Computed values

crystal; space group; case; method; remark; result
BaMgZnAl; F-43m, cubic; at 1.5 GPa; MS-B86bl; -; volume 25.1 Å³ per atom
PtPb2; Fm-3m; -; SOGGA; -; "elastic constant C44 11.40 GPa; Poisson's ratio (Hill average) 0.409; longitudinal speed of sound in a polycrystal 2.850 km/s; transverse speed of sound in a polycrystal 1.119 km/s; elastic Debye temperature 129.5 K"
SrZrPbO5; P-1; -; r²SCAN; doubtful; hole mass (harmonic mean over directions) 2.945 m_e
Hf3Zn2In; P4/mmm, tetragonal; +1% uniaxial strain along [001], other dimensions held; optB88-vdW; -; computed band gap 0.00 eV
Rh2CuSn; Fm-3m, cubic; on the lattice of Rh2CuGe; r²SCAN; -; lowest optical phonon at the zone centre (negative if imaginary) 221.9 cm⁻¹
ordered Ba0.5Ca0.5As; P-6m2, hexagonal; -; HSEsol+SOC; -; mean electron mass 0.21 electron masses
Pt3Se8; R-3, rhombohedral; -; GFN1-xTB (tight binding); -; volume 19.1 Å³ per atom
MgZnCdSSe2; Cc, monoclinic; -; HSE06; -; "mean distance from Cd to its 4 nearest neighbours 2.631 Å; mean distance from Zn to its 4 nearest neighbours 2.445 Å"